Simulation summary

Task: estimate the PBEsol result for GaAlO3 (space group R3c) (+3% uniaxial strain along [0001]).
Answer: mean electron effective mass 0.32 electron masses

Q: What does PBE give for hexagonal vanadium molybdenum nitride VMoN₂ (space group P6₃/mmc)?
A: The lattice constant a is 2.794 Å, the lattice constant c is 11.03 Å, the density is 7.789 g/cm³ and the mean distance to the nearest neighbour is 2.094 Å.

Task: estimate the PBEsol result for trigonal gallium scandium oxide GaScO₃ (space group P3m1).
Answer: static dielectric constant 25

Q: What does PBE give for tetragonal strontium hafnium zirconium oxide Sr₂HfZrO₆ (space group P4/mbm) ((001)-plane biaxial strain: +1.2%)?
A: The energy relative to the unstrained cell is 3.341 meV/atom and the mean in-plane stress, positive in tension is 3.300 GPa.

Task: estimate the r2SCAN result for rhombohedral AsBPSc (space group R3m).
Answer: hole mass (harmonic mean over directions) 0.515 m_e

Q: What does PBE+D3 give for orthorhombic AsBrPbSr (space group Pmm2)?
A: The volume is 43 Å³ per atom.

Q: What does LDA give for MgSn2ZnO4 (space group P4mm) (on the lattice of CdSn2ZnO4)?
A: The theoretical smallest direct gap is 1.460 eV.

Task: estimate the r2SCAN result for tetragonal intermetallic NiCu₂Hg (space group P4/mmm).
Answer: volume 13 Å³ per atom

Task: estimate the r2SCAN result for HfZr2SiO8 (space group R-3m).
Answer: mean electron effective mass 1.37 electron masses

Task: estimate the HSE06@PBE result for monoclinic NNa₂O₆P (space group Pm).
Answer: theoretical band gap 5.2 eV

Q: What does PBEsol give for PbAlS2F (space group P4/mmm) (+2.25% shear strain between [001] and [100])?
A: The energy relative to the unstrained cell is 1.450 meV/atom and the shear stress is 1.199 GPa.

Task: estimate the AM05 result for rhombohedral Ge₅Si₄Sn (space group R3m) ((101̄0) in-plane biaxial strain of -1.5%, no out-of-plane cell relaxation).
Answer: density of states within about 0.2 eV of the Fermi level 0.055 states/eV per atom

Q: What does SevenNet-0 (machine-learned potential) give for hexagonal Ca₂SSe (space group P6̄m2)?
A: The formation energy is -2.0 eV per atom.

Task: estimate the PBE0@PBE result for Cd3ZnSSe3 (space group Pm) (+2.4% biaxial strain in the (001) plane).
Answer: theoretical band gap 2.0 eV

Q: What does PBE give for a sheet of nickel bismuth telluride NiBi₂Te₄?
A: The work function is 4.3 eV.

Task: estimate the PBEsol result for tetragonal potassium sodium magnesium fluoride KNaMgF₄ (space group I4mm).
Answer: volume 14 Å³ per atom

Task: estimate the r2SCAN result for gray antimony (Sb) (remark: doubtful).
Answer: density of states within about 0.4 eV of the Fermi level 0.135 states/eV per atom

Q: What does HSE06@PBE give for orthorhombic magnesium zinc oxide MgZnO₂ (space group Pmmn) ((010)-plane biaxial strain: -2%)?
A: The theoretical band gap is 4.5 eV.
Measurements on Mg0.5Zn0.5O (alloy) find a band gap of 4.5 eV (film).

Task: estimate the LDA result for tetragonal intermetallic Fe₅Co₃Pt₂ (space group P4/mmm).
Answer: volume 12 Å³ per atom

Task: estimate the HSE06@PBE result for SiGe (space group Cm).
Answer: theoretical smallest direct gap 1.583 eV

Task: estimate the PBEsol result for rhombohedral platinum nickel silicide PtNiSi₄ (space group R3̄m).
Answer: formation energy -0.5 eV per atom

Task: estimate the SevenNet-l3i5+D3(BJ) (machine-learned potential) result for monoclinic Cu₂S₃SeSnZn (space group C2).
Answer: volume 20 Å³ per atom

Task: estimate the rVV10 result for trigonal GeSSe (space group P3m1).
Answer: theoretical band gap 0.0 eV

Q: What does PBE+D3(BJ) give for W4S7Se (space group Pm) (+1% uniaxial strain along [010]) (remark: doubtful)?
A: The mean electron effective mass is 0.64 electron masses.

Task: estimate the PBEsol result for Fe3CoPtNi (space group P4mm) (-0.5% biaxial strain in the (001) plane).
Answer: net magnetic moment 1.8 μB per atom

Task: estimate the vdW-DF2 result for Fe4Pd (space group I4/mmm).
Answer: theoretical band gap 0.0 eV

Q: What does MACE-MPA-0 (machine-learned potential) give for Co2AgPd (space group P-6m2) (+0.8% uniaxial strain along [1-100])?
A: The volume is 14 Å³ per atom.

Q: What does HSEsol give for tetragonal potassium lithium telluride KLiTe (space group P4/nmm) ((001)-plane biaxial strain: +3%)?
A: The theoretical smallest direct gap is 3.209 eV.

Q: What does PBE give for a sheet of tungsten molybdenum selenide WMoSe₄ (-0.8% equibiaxial in-plane strain)?
A: The hole mass (harmonic mean over directions) is 0.548 m_e, the energy relative to the unstrained cell is 2.024 meV/atom and the mean in-plane stress, positive in tension is -1.139 N/m.

Task: estimate the rev-vdW-DF2 result for rhombohedral Br₂I₂PbSn (space group R3m).
Answer: mean electron effective mass 0.36 electron masses

Task: estimate the HSE06 result for Bi3Te2Se (space group P3m1) (-4.5% uniaxial strain along [1-100], other dimensions held) (remark: doubtful: the gap is so narrow that the bands may be crossed or inverted).
Answer: theoretical band gap 0.1 eV

Q: What does PBE give for monoclinic intermetallic Au₇Zn (space group P2/m) (under uniaxial strain of +0.75% in the [010] direction)?
A: The density of states within about 0.2 eV of the Fermi level is 0.290 states/eV per atom.